Ca3Cu2NaO6 (space group Cm), wavelength: 800, thickness: 10
functional: PBEsol, for the best-conducting or the mean polarisation
lowest plasmon resonance energy (max-conductivity or avg. polarization): 2.70 eV

GeNi3Sb (space group P-6m2)
functional: r2SCAN, for the best-conducting or the mean polarisation
remark: above a zero of ε1 at 2.30 eV that is too damped to count
lowest plasmon resonance energy (max-conductivity or avg. polarization): 19.39 eV